First-principles data

Calculations on hexagonal ordered Mn2Ga0.5Al0.5C (space group No. 187) with DFT (r2SCAN) yield an atomic volume of 11 Å3/atom. With r2SCAN+rVV10, we obtain for cubic Ga2La6NO (space group No. 225) an atomic volume of 25 Å3/atom.